Computed values

La5NiAg4 (P4/mmm) by r2SCAN meta-GGA → NN La–Ni separation 3.10 angstrom, NN La–Ag separation 3.28 angstrom
C2H7CeO8S (P-1) by r²SCAN+rVV10 → width of the fully spin-polarized energy window below the VBM 3.18 eV, opposite-spin conduction band edge above the CBM 0.78 eV
CeNdO2Cl2 (P4mm) by r²SCAN+U shifted to the HSE06 gap → refractive index in the long-wavelength limit 1.92, ε_inf 3.70, n(589 nm) 1.95, zero-frequency electronic birefringence Δn(0) 0.034, Δn(589 nm) 0.035, V-number 52
LaY2Pd9 (R-3m) by r2SCAN meta-GGA → mean atomic volume 18.5 Å3/atom
CaPdSn2 (Cmcm) by r2SCAN meta-GGA → unscreened Drude plasma frequency ħω_p 4.77 eV, minimum unscreened plasma energy over polarizations 4.50 eV, lowest plasmon energy ħω_pl 13.20 eV, solar energy absorption of an opaque layer 44 %, VLT (10 nm film) 26 %, energy width ΔE of the hyperbolic window 0.00 eV
GaSb3Se6 (Cmc21) by r²SCAN+rVV10 → average Bader volume of Ga 15.1 Å^3, average Bader volume of Sb 24.9 Å^3, average Bader volume of Se 33.1 Å^3
Nb (Cccm) by r2SCAN meta-GGA → computed E_gap 0.00 eV; vs lab value: Nb (phase not stated): band gap = 0 eV (a metal, no gap)
GdMnGe (Pnma) by r2SCAN meta-GGA → reflectivity (450 nm) 45 %, reflectivity (550 nm) 48 %, reflectivity (633 nm) 48 %, reflectivity (650 nm) 47 %
CsBa2Co2F11 (I-4m2) by r²SCAN+U → Cs 5p orbital occupancy per atom 6.0, normalized first moment of the occupied Cs 5p projected density of states about the VBM -4.44 eV, Ba 5p orbital occupancy per atom 6.0, normalized first moment of the occupied Ba 5p projected density of states about the VBM -9.13 eV, Co 3d orbital occupancy per atom 6.6, normalized first moment of the occupied Co 3d projected density of states about the VBM -4.20 eV
C6H2N3O7Tl (P21/c) by r²SCAN+rVV10 → electron band mass 4.30 m_e
K2NpSbTe4 (P2/m) by r²SCAN+rVV10 → magnetization M 0.00 μ_B/atom
CaPdAs2 (Cmcm) by r2SCAN meta-GGA → ⟨q_Bader⟩(Ca) 1.46 e, ⟨q_Bader⟩(Pd) -0.44 e, ⟨q_Bader⟩(As) -0.51 e